Simulation summary

Within DFT-r2SCAN, BaAcAgO₃ (Pmmn, No. 59) is found to have a volume per atom of 19.4 Å³ per atom.
Within DFT-r2SCAN, YAl (Cmcm) is found to have an average 700–1350 nm optical absorption per particle volume for a small spherical nanoparticle in water of 7.2 μm² per μm³ and an average 400–700 nm optical absorption per particle volume for a small spherical nanoparticle in water of 22.6 μm² per μm³.
Within DFT-r2SCAN, Sr₂ScO₂(AsO₄) (Cmc2₁, No. 36) is found to have a high-frequency dielectric constant of 3.19, a frequency of the lowest-lying optic mode at the zone centre of 64 cm-1, a max. Gamma-point phonon frequency (incl. LO/TO splitting) of 888 cm-1 and a mean infrared-active phonon frequency of 183 cm-1.
Y2Ni2In (Cmmm) was studied in r2SCAN+rVV10, where its magnetization M equals 0.00 Bohr magnetons per atom.